HSE06 ΔSCF on r²SCAN+rVV10 geometries run on fluorinated monoclinic HfO2(-111) surface (18.3 F/nm²), surface Hf atom (bonded to 5 F and 2 O, and to C of the adsorbate; 0.8 Å below the adsorbate-free surface's top heavy atom) beside intact adsorbed MgCp2, adsorbed at a surface density of 0.76 × 10¹⁴ per cm² (remark: its lab check passed, but had no case like this; the surface is metastable, as it has a lower form; partly dissociated, with a bond stretched by over 18%; its calibration, in a metal, may not carry over; a bond of the surface opens; less sure, as electrons probably drifted into a level that the hole pulls down; less sure for a transition metal in a compound) finished: core-level Hf 4f7/2 binding energy (from the vacuum level of the adsorbate-free surface, calibrated to one measured line) = 25.37 eV